First-principles data

At the GGA-PBEsol level, C2 O6 Sr1 Zn1 (R3̄, No. 148) (+1.5% biaxial strain in the (10-10) plane) shows a volume of 11.7 Å³/atom.
According to HSE, Hf1 Pd2 Pt1 (P4/mmm, No. 123) has a volume of 15.8 Å³/atom.
At the PET-MAD-S 1.6 (machine-learned potential) level, C3 Ta1 Ti5 (R3, No. 146) shows an elastic constant C44 of 17.14 GPa and a Poisson's ratio (Hill average) of 0.369.
According to MACE-MPA-0 (machine-learned potential), Cl2 Li1 O4 Sb3 (Amm2, No. 38) (+1% biaxial strain in the (100) plane) has a lowest optical phonon at the zone centre (negative if imaginary) of 51.45 cm⁻¹.
At the r²SCAN level, Ca2LaTaO6 (C2/m) shows a formation energy of -3.34 eV/atom.
According to HSE, Ag1 S1 Se1 Y1 (Cm, No. 8) has a highest zone-centre vibration of the computed cell of 273.4 cm⁻¹ and an energy of mixing from YAgS2 and YAgSe2 in the C2/m structure of 9.219 meV/atom.
According to GGA-PBEsol, Ga2 N4 Si1 Sr1 (I4̄2m, No. 121) (remark: without LO-TO splitting) has a highest zone-center phonon of 824 cm-1.
At the HSE level, Bi1 Cu1 S4 Zr1 (Imma, No. 74) shows an electron effective mass of 0.41 m_e.
According to N12, B1 Ca1 Cu1 (P6̄m2, No. 187) (remark: doubtful: it relaxed to a cell whose proportions differ from the given one's by over 8%) has a theoretical band gap of 0.00 eV.
At the GGA-PBEsol level, F6 Sn1 Sr1 (R3̄m, No. 166) shows an elastic constant C11 of 76.05 GPa, an elastic constant C12 of 69.81 GPa, an elastic constant C13 of 36.24 GPa, an elastic constant C33 of 126.2 GPa and an elastic constant C44 of 13.86 GPa.
According to MACE-MPA-0 (machine-learned potential), Mg1 P2 Sn2 (Cmc2₁, No. 36) has a lowest optical phonon at the zone centre (negative if imaginary) of 40.46 cm⁻¹.
At the GGA-PBEsol level, Be1 S3 Te1 Zn3 (Cm, No. 8) shows a hole mass (harmonic mean over directions) of 0.352 m_e, a shear modulus (Hill average) of 36.18 GPa, a Young's modulus (Hill average) of 93.13 GPa, a highest zone-centre vibration of the computed cell of 519.0 cm⁻¹, an energy of mixing from BeZn3Te4 and BeZn3S4 in the I-42m structure of 42.48 meV/atom and a Poisson's ratio (Hill average) of 0.287.